At the PET-OMAD-S (machine-learned potential) level, rock-salt WC shows a ΔHf of 0.22 eV atom⁻¹. When WC (hexagonal, P-6m2) is measured, the formation enthalpy is -38.1 kJ/mol (298 K, error above 10%).

According to PBE+U, Cs5Ni2FeO6 in I-42d has a ΔHf of -1.35 eV atom⁻¹.